formula; system; functional; remark; lattice thermal conductivity at 200 K [W/(m K)]; lattice thermal conductivity at 400 K [W/(m K)]; lattice thermal conductivity at 600 K [W/(m K)]
4H-CSi; oxygen atom occupying a carbon lattice site (O(C)), 4H polytype, hexagonal (h) C site, neutral, O relaxed off the site, 1e20 defects/cm³, averaged over directions; r2SCAN + T-matrix and Boltzmann transport; "this method missed its lab check; rough, as a distortion around the defect is nearly unstable"; 148; 96.8; 74.5